First-principles data

Within rev-vdW-DF2, PtPdS4 (space group P2/m) is found to have a S-site bond length averaged over the 3 nearest neighbours of 2.407 Å.
BiTaS4 (space group P2/m) was studied in PBE+D3(BJ), where its S-site bond length averaged over the 3 nearest neighbours equals 2.613 Å.
Within r2SCAN+D3(BJ), PtHfS4 (space group No. 10) is found to have a S-site bond length averaged over the 3 nearest neighbours of 2.477 Å.
ReSnS4 (space group No. 10) was studied in rev-vdW-DF2, where its S-site bond length averaged over the 3 nearest neighbours equals 2.517 Å.